Calculated properties

Crystal; Symmetry; Case; Theory; Remark; Result; measured
LiCa4GaAs4; Cm, monoclinic; neutral Va_{Ca} center (6-fold site), 30-atom supercell; PBE; -; "mean outward shift of the defect site's first shell of neighbours 0.064 Å; largest shift of a host atom 0.328 Å"; -
InSb; -; (110) facet, d_slab = 9.4 Å; PW91; -; electron affinity 3.70 eV; electron affinity 4.59 eV (single crystal, (110) face, photoelectric threshold minus gap)
Si4GeC3; P-43m, cubic; neutral Si_{C} center, 64-atom supercell; PBE; -; density of states within about 0.4 eV of the Fermi level 0.119 states/eV per atom; -
α-TiCl3; R-3, rhombohedral; Sn_{Ti} center, dopant: Sn, 25%; r2SCAN+D3(BJ); -; "lattice constant a 6.390 Å; lattice constant c 17.11 Å; mean distance from the doped site to its 6 nearest neighbours 2.723 Å; change in volume per atom 12.40 %"; -
β-SiC; -; (110) facet, d_slab = 12.3 Å, hydrogen termination; r2SCAN+D4; doubtful: it includes the strain energy of another functional's geometry; surface energy relative to the bulk and H2 molecules 0.115 J/m²; -
NiClI; R3m, rhombohedral; nanosheet, 2 monolayers; rev-vdW-DF2; -; cleavage energy 0.30 J/m²; -
Al5GaN6; P31m; -; PET-MAD-S 1.6 (machine-learned potential); -; volume 10.6 Å³ per atom; -
Na2Te; Fm-3m; -; PBEsol; -; formation energy -0.90 eV per atom; formation enthalpy -84 kcal/mol (298 K)
Al2BAs3; P3m1; (11-20) surface, 5.7 Å film; PBE; -; ionization potential 4.53 eV; -
NbSSe; R3m, rhombohedral; nanosheet, 1L; PET-MAD-S 1.6 (machine-learned potential); doubtful: it includes the strain energy of another functional's geometry; formation energy -1.08 eV per atom; -
Hf4NbN5; R-3m, rhombohedral; Ta_{Hf} center (site 1 of 2), dopant: Ta, 25%; LDA; -; density of states within about 0.4 eV of the Fermi level 0.317 states/eV per atom; -
InAl3O6; R3; neutral In-on-Al antisite (site 2 of 3), 40-atom cell; HSE06@PBE; -; "theoretical widest gap near the Fermi level 5.239 eV; theoretical gap between filled and empty levels 5.239 eV"; -
rock-salt PbSe; -; neutral Li_{i} center, 32-atom supercell, elemental reference states; PBEsol; doubtful; formation energy -0.51 eV; -
Ga2Ge2O7; C2/c; (001) surface, 4.6 Å film; LDA; -; electron affinity 4.51 eV; -
hawleyite (CdS); -; -; HSE06@PBE; -; theoretical band gap 2.02 eV; band gap 2.4 eV (sphalerite)
Ni3Sn-type Mg3Cd; -; -; PBE; -; density of states at the Fermi level 0.393 states/eV per atom; -
Ru; -; slab cut parallel to the (111) plane, ca. 11 Å thick; PBEsol; -; density of states within about 0.2 eV of the Fermi level 1.232 states/eV per atom; -
L11 NiCu; -; -; optB86b-vdW; -; theoretical band gap 0.00 eV; -
LiLaSb2; P4/nmm, tetragonal; (100) facet, d_slab = 8.7 Å; vdW-DF-cx; doubtful; density of states within about 0.2 eV of the Fermi level 0.394 states/eV per atom; -
AlInSe2; P1; -; r2SCAN+D4; doubtful: the cell and its end members may not have kept one structure; energy of mixing from InSe and AlSe in the C2/m structure -14.14 meV/atom; -
Li3Ga2; R-3m, rhombohedral; (0001) facet, d_slab = 13.8 Å; LDA; doubtful: it includes the strain energy of another functional's geometry; surface energy 2.12 J/m²; -
SrBi3; Pm-3m, cubic; (111) facet, d_slab = 14.4 Å; r2SCAN; doubtful: it includes the strain energy of another functional's geometry; surface energy 0.38 J/m²; -
Hf2ZrTa3N6; P3m1, trigonal; -; WC; doubtful: it includes the strain energy of another functional's geometry; formation energy -1.78 eV per atom; -
ScGe2NbO8; I-4, tetragonal; Sb_{Ge} center (site 1 of 2), 1 of 4 replaced; PBEsol; -; "lattice constant c 10.62 Å; mean distance from the doped site to its 4 nearest neighbours 2.067 Å; change in volume per atom 4.935 %"; -